With r2SCAN meta-GGA, we obtain for neutral antisite Cu on the Ni sublattice in intermetallic Pt2NiCu5 (space group Pbam) (cell size N_atoms = 32) a mean outward shift of the defect site's first shell of neighbours of 0.010 Å and a largest shift of a host atom of 0.017 Å.

With PET-OMat-S (machine-learned potential), we obtain for Ti3MoC4 (titanium molybdenum carbide) (space group C2/m) a volume of 10.2 Å³ per atom.

With MS0, we obtain for a neutral Cs vacancy (next to 6 H) in Cs3H2Br (space group P-3m1) (24 atoms per supercell, pure elements as reference) (remark: doubtful: it includes the strain energy of another functional's geometry) a formation energy of 3.29 eV.

Calculations on a (100) slab of KNa2VSe4 (potassium sodium vanadium selenide) (around 11 Å in thickness, indices relative to the ordered structure's axes, outermost Se exchanged for Te) with r2SCAN meta-GGA yield an electron affinity of 4.77 eV.